First-principles data

[transition-state theory on r²SCAN+rVV10] dried amorphous SiO2, with strained, exposed Si and 1.4 free OH per nm², reaction [C2H6N]* + MoO2Cl2 → Cl* + [C2H6N]MoO2Cl at a full inhibitor layer of (dimethylamino)trimethylsilane (bound by SiMe3(NMe2) → SiC3H9* + C2H6N*; 0.7 per nm²), 1.45 nm² cell, gas at 10 Pa (remark: not checked against measurements; one patch of a glass that a learned potential made; the slab has a lower form; with estimated vibrations): log10 of the net rate per site in s⁻¹ at 250 °C, ignoring competing reactions = -12.2, log10 of the net rate per site in s⁻¹ at 400 °C, ignoring competing reactions = -9.5, log10 of the net rate per site in s⁻¹ at 550 °C, ignoring competing reactions = -7.8